First-principles data

Nb$_3$Si$_2$ (P4/mbm), Bi$_{\mathrm{Si}}$ defect, substitution level 1/12 | rev-vdW-DF2 | DOS near E$_F$ (about ±0.4 eV) 0.613 states/eV per atom
Cd3SnTe4 (Pm-3m) | DFT-PBEsol | heat of formation -0.28 eV/atom
theta-alumina, Er$_{\mathrm{Al}}$ defect (4-fold site), substitution level 1/24 | DFT (r2SCAN) | energy of substitution 0.80 eV
V$_2$CS$_2$ (R-3m), Bi$_{\mathrm{S}}$ defect, substitution level 1/14 | vdW-DF3-opt1 (remark: doubtful: it includes the strain energy of another functional's geometry) | energy of substitution 1.21 eV
CaRh$_2$GaSi (P4/nmm), (100) slab, 6.2 Å thick film | r2SCAN+SOC | work function 4.16 eV
Ba$_2$PtSi (Amm2), (010) slab, 5.0 Å thick film | DFT-PBEsol | work function 1.87 eV
ordered Al$_{0.625}$In$_{0.125}$Ga$_{0.25}$Te$_{0.25}$Se$_{0.75}$ (Pm) | SCAN+rVV10 (remark: doubtful: it includes the strain energy of another functional's geometry) | heat of formation -0.61 eV/atom
Mg$_5$Rh$_2$Pt (Pbam), Ni$_{\mathrm{Pt}}$ defect, substitution level 1/4 | DFT (r2SCAN) | cell length a 5.496 Å | b-axis length 10.75 Å | lattice parameter c 4.361 Å | average distance from the impurity site to the 8 nearest atoms 2.629 Å | ΔV/V (per-atom volumes) -0.686 %
Sc$_4$Ru$_2$PdGa (R-3m) | DFT-PBEsol | bulk modulus 134 GPa
Sc$_2$C (discandium carbide) (P-3m1), Ge$_{\mathrm{C}}$ defect, 5.56% Ge-doped | DFT (r2SCAN) | DOS near E$_F$ (about ±0.4 eV) 0.756 states/eV per atom
Cs$_2$ZnSi (Cmcm) | r2SCAN+SOC (remark: doubtful: it includes the strain energy of another functional's geometry) | heat of formation -0.09 eV/atom
Ce$_2$Br$_5$ (P2$_1$/m) | PET-OMat-S (machine-learned potential) (remark: doubtful: it relaxed to a cell whose proportions differ from the given one's by over 8%) | atomic volume 37.0 Å³/atom